Computed values

| Compound | Functional | Result |
|---|---|---|
| Σ19(116) W grain boundary with Cl at interstitial sites 1 and 2 | PET-MAD (a learned potential) | energy of segregation per defect -2.83 eV; E_GB -0.493 J/m^2; excess free volume 1.02 Å |
| substitutional S on Ge site 7 (3 Ti, 1 Ge and 2 Si neighbors) in plane 1 of the amorphous Ti0.50(Si,Ge)0.50/Si0.5Ge0.5 contact (wide sample 2) | HSE06 + SOC | energy change on segregation from the bulk -2.20 eV; shift in the Schottky barrier for electrons -0.0174 eV |